Computed values

TASK run on an As vacancy near the interface of Al2O3 on cation-terminated In0.5Ga0.5As(001), 7.9 Å into the In0.5Ga0.5As from interface 2, the lower cation-terminated (001) face of In0.5Ga0.5As against Al2O3, at a site bonded to 2 Ga + 2 In (remark: one site in one model; one charge is only metastable; the same calculation in HSE06 missed its lab check) finished: +3/+2 CTL relative to the In0.5Ga0.5As VBM = -0.42 eV, +3/+1 CTL relative to the In0.5Ga0.5As VBM = -0.68 eV, +2/+1 CTL relative to the In0.5Ga0.5As VBM = -0.94 eV